Simulation summary

- Ti5VGa2 in P-4m2: DFT (r2SCAN) average volume of titanium atoms by Bader partitioning 13.3 Å3, average volume of vanadium atoms by Bader partitioning 15.9 Å3, average volume of gallium atoms by Bader partitioning 22.3 Å3
- MgHf<sub>2</sub>ZrN in P4/mmm, tetragonal: DFT (r2SCAN) R(450 nm) 51 %, R(550 nm) 47 %, R(633 nm) 51 %, R(650 nm) 51 %
- Ba<sub>6</sub>AmO<sub>8</sub> in Fm-3m, cubic: DFT (r2SCAN) theoretical E<sub>g</sub> 0.85 eV
- La<sub>2</sub>MgIrO<sub>6</sub> in R-3, rhombohedral: DFT (r2SCAN) average volume of lanthanum atoms by Bader partitioning 17.6 Å3, average volume of magnesium atoms by Bader partitioning 4.3 Å3, average volume of iridium atoms by Bader partitioning 11.7 Å3, average volume of oxygen atoms by Bader partitioning 12.0 Å3
- rubidium hexafluoroantimonate (RbSbF<sub>6</sub>) in R-3, rhombohedral: r²SCAN shifted to the HSE06 gap zero-frequency electronic refractive index 1.43, high-frequency relative permittivity 2.04, index of refraction n for 589 nm light 1.44, birefringence in the long-wavelength limit 0.010, 589 nm birefringence 0.010, Abbe number (ν<sub>d</sub>) 94
- ScRhCuAu in Pmmm, orthorhombic: DFT (r2SCAN) Im ε<sub>inter</sub> at ħω = 0.5 eV 6.1, Im ε<sub>inter</sub> at ħω = 0.75 eV 12, Im ε<sub>inter</sub> at ħω = 1 eV 21, Im ε<sub>inter</sub> at ħω = 1.25 eV 35, Im ε<sub>inter</sub> at ħω = 1.5 eV 47, Im ε<sub>inter</sub> at ħω = 2 eV 39
- CrCu<sub>7</sub> in Fm-3m, cubic: DFT (r2SCAN) number of 3d electrons per chromium atom in filled states 5.1, occupied Cr 3d band centre relative to E<sub>F</sub> -2.02 eV, number of 3d electrons per copper atom in filled states 9.8, occupied Cu 3d band centre relative to E<sub>F</sub> -3.06 eV
- Y<sub>4</sub>Au<sub>3</sub>Ge in Pmm2, orthorhombic: DFT (r2SCAN) Fermi-level DOS including spin-orbit effects 0.57 per eV per atom